formula	symmetry	case	method	remark	result
wurtzite ZnO	-	Au(Zn) defect, defect charge -1, Au in a relaxed off-site position, scattering by free carriers excluded, 1e20 defects per cm³	PBEsol (partly with r2SCAN force constants) + T-matrix and Boltzmann transport	the same calculation in r2SCAN missed its lab check on dopants that give free carriers; the defect's scattering is probably a little low; the longest shear waves are probably too slow	mean phonon-defect scattering rate from the force-constant change alone (0.5 THz) 0.053 ns⁻¹; mean phonon-defect scattering rate from the force-constant change alone (1 THz) 0.76 ns⁻¹
3C-SiC	F-43m	Ge on C's site, charge +2, 2 unpaired electrons, no free-carrier scattering, 1e20 defects/cm³	HSE06 (partly with r2SCAN force constants) + T-matrix and Boltzmann transport	the same calculation in r2SCAN missed its lab check on dopants that give free carriers; the defect's scattering is probably a little low; leaves out scattering by the defect's spin or reorientation; rough, as its electronic state depends on the k-points	mean phonon-defect scattering rate from the force-constant change alone (2 THz) 0.33 ns⁻¹; mean phonon-defect scattering rate from the force-constant change alone (3 THz) 1.9 ns⁻¹; mean phonon-defect scattering rate from the force-constant change alone (4 THz) 7.5 ns⁻¹; mean phonon-defect scattering rate from the force-constant change alone (6 THz) 83 ns⁻¹; mean phonon-defect scattering rate from the force-constant change alone (8 THz) 250 ns⁻¹; mean phonon-defect scattering rate from the force-constant change alone (12 THz) 110 ns⁻¹
GaInZnO4	R3m, rhombohedral	Ge(Zn) defect, modeled as ordered, q = +2 defects at 1E20/cm³, no phonon scattering by electrons or holes	HSE06 (partly with r2SCAN force constants) + T-matrix and Boltzmann transport	the same calculation in r2SCAN missed its lab check on dopants that give free carriers; the defect's scattering is probably a little low; the real, disordered material conducts heat much less well	mean phonon-defect scattering rate from the force-constant change alone (0.5 THz) 0.037 ns⁻¹; mean phonon-defect scattering rate from the force-constant change alone (1 THz) 0.70 ns⁻¹; mean phonon-defect scattering rate from the force-constant change alone (1.5 THz) 5.0 ns⁻¹; mean phonon-defect scattering rate from the force-constant change alone (2 THz) 36 ns⁻¹; mean phonon-defect scattering rate from the force-constant change alone (3 THz) 51 ns⁻¹; mean phonon-defect scattering rate from the force-constant change alone (4 THz) 63 ns⁻¹
wurtzite GaN	P63mc	P on N's site, neutral, 1e20 defects/cm³	PBEsol (partly with r2SCAN force constants) + T-matrix and Boltzmann transport	the same calculation in r2SCAN missed its lab check	mean phonon-defect scattering rate from the force-constant change alone (1 THz) 0.027 ns⁻¹; mean phonon-defect scattering rate from the force-constant change alone (1.5 THz) 0.15 ns⁻¹; mean phonon-defect scattering rate from the force-constant change alone (2 THz) 0.58 ns⁻¹; mean phonon-defect scattering rate from the force-constant change alone (3 THz) 6.1 ns⁻¹; mean phonon-defect scattering rate from the force-constant change alone (4 THz) 58 ns⁻¹; mean phonon-defect scattering rate from the force-constant change alone (6 THz) 37 ns⁻¹
β-Ga2O3	C2/m, monoclinic	Ni(Ga) defect, octahedral Ga site, charge -1, 2 unpaired electrons, no free-carrier scattering, 1e20 defects/cm³	r2SCAN + T-matrix and Boltzmann transport	this method missed its lab check on dopants that give free carriers; the defect's scattering is probably a little low; leaves out scattering by the defect's spin or reorientation	mean phonon-defect scattering rate from the force-constant change alone (1.5 THz) 0.21 ns⁻¹; mean phonon-defect scattering rate from the force-constant change alone (2 THz) 0.76 ns⁻¹; mean phonon-defect scattering rate from the force-constant change alone (3 THz) 3.5 ns⁻¹; mean phonon-defect scattering rate from the force-constant change alone (4 THz) 13 ns⁻¹; mean phonon-defect scattering rate from the force-constant change alone (6 THz) 23 ns⁻¹
monoclinic HfO2	P21/c	As on Hf's site, charge -1, no free-carrier scattering, 1e20 defects/cm³	PBEsol (partly with r2SCAN force constants) + T-matrix and Boltzmann transport	the same calculation in r2SCAN missed its lab check on dopants that give free carriers; the defect's scattering is probably a little low; the host's anharmonic force constants fit less well than usual	mean phonon-defect scattering rate from the force-constant change alone (1.5 THz) 1.3 ns⁻¹; mean phonon-defect scattering rate from the force-constant change alone (2 THz) 6.9 ns⁻¹; mean phonon-defect scattering rate from the force-constant change alone (3 THz) 55 ns⁻¹; mean phonon-defect scattering rate from the force-constant change alone (4 THz) 47 ns⁻¹; mean phonon-defect scattering rate from the force-constant change alone (6 THz) 47 ns⁻¹; mean phonon-defect scattering rate from the force-constant change alone (8 THz) 61 ns⁻¹
cubic BAs	-	Mg(B) defect, charge -1, defect conc. 1E20 cm-3, w/o free-carrier scattering	r2SCAN + T-matrix and Boltzmann transport	this method missed its lab check on dopants that give free carriers	mean phonon-defect scattering rate from the force-constant change alone (1.5 THz) 0.62 ns⁻¹; mean phonon-defect scattering rate from the force-constant change alone (2 THz) 2.3 ns⁻¹; mean phonon-defect scattering rate from the force-constant change alone (3 THz) 39 ns⁻¹; mean phonon-defect scattering rate from the force-constant change alone (4 THz) 140 ns⁻¹; mean phonon-defect scattering rate from the force-constant change alone (6 THz) 78 ns⁻¹; mean phonon-defect scattering rate from the force-constant change alone (8 THz) 56 ns⁻¹
diamond-cubic Ge	-	As(i) defect, charge -1, defect conc. 1E20 cm-3, w/o free-carrier scattering	PBEsol (partly with r2SCAN force constants) + T-matrix and Boltzmann transport	the same calculation in r2SCAN missed its lab check on dopants that give free carriers; from a small supercell, whose images affect the defect strongly; the host's gap nearly or wholly closes in this functional	mean phonon-defect scattering rate from the force-constant change alone (0.5 THz) 0.19 ns⁻¹; mean phonon-defect scattering rate from the force-constant change alone (1 THz) 5.0 ns⁻¹; mean phonon-defect scattering rate from the force-constant change alone (1.5 THz) 82 ns⁻¹; mean phonon-defect scattering rate from the force-constant change alone (2 THz) 99 ns⁻¹; mean phonon-defect scattering rate from the force-constant change alone (3 THz) 94 ns⁻¹; mean phonon-defect scattering rate from the force-constant change alone (4 THz) 41 ns⁻¹